Ti₃Cu₂Ga in #123, (101)-oriented surface, 10.8 Å film / PET-MAD-S 1.6 (machine-learned potential) / surface energy σ: 2.10 J m-2
ordered W₀.₆Mo₀.₄ in #69, (010)-oriented surface, 8.9 Å film / DFT (LDA) (remark: doubtful: it includes the strain energy of another functional's geometry) / surface energy σ: 3.49 J m-2
fluorite CaF₂, (311)-oriented surface, 21.2 Å film / DFT-PBEsol / surface energy σ: 0.99 J m-2; vs expt.: CaF2 (Fm-3m): surface energy 0.45 J/m² (experimental)
Ti₂MoAu in #225, (110)-oriented surface, 4.5 Å film / optB88-vdW (remark: doubtful: it includes the strain energy of another functional's geometry) / surface energy σ: 2.02 J m-2
YFePdSi₂ in #119, (100)-oriented surface, 11.8 Å film / SevenNet-l3i5 (machine-learned potential) / surface energy σ: 1.45 J m-2
Ba₃SrCa₂ in #123, (110)-oriented surface, 13.2 Å film / DFT-r2SCAN / surface energy σ: 0.36 J m-2
InBi in I4/m, (100) surface, 12.0 Å film / DFT (LDA) / surface energy σ: 0.39 J m-2
Ta₅Ru in #65, (010)-oriented surface, 6.8 Å film / vdW-DF2 (remark: doubtful: it includes the strain energy of another functional's geometry) / surface energy σ: 2.29 J m-2
MgHgS2 in Pmc21, (010) surface, 21.0 Å film / SevenNet-0+D3(BJ) (machine-learned potential) / surface energy σ: 0.34 J m-2
RbKCdO₂ in #107, (110)-oriented surface, 11.3 Å film / DFT-PBEsol / surface energy σ: 0.16 J m-2
Ca₄S₃ in #166, (10-11)-oriented surface, 3.4 Å film / DFT-PBEsol / surface energy σ: 0.77 J m-2
HfTa4Si3 in I4/mcm, (101) surface, 4.5 Å film / PET-OMat-S (machine-learned potential) / surface energy σ: 1.95 J m-2
LaRuFeP₂ in #119, (100)-oriented surface, 3.9 Å film / DFT-PBEsol / surface energy σ: 1.82 J m-2
AuCu₅ in #189, (10-10)-oriented surface, 15.6 Å film / DFT-PBEsol / surface energy σ: 1.71 J m-2
W₆Ni₇ in #166, (10-11)-oriented surface, 12.1 Å film / SevenNet-0 (machine-learned potential) / surface energy σ: 3.20 J m-2
Ta₂Cr in #139, (001)-oriented surface, 9.7 Å film / OFR2 (remark: doubtful: it includes the strain energy of another functional's geometry) / surface energy σ: 2.67 J m-2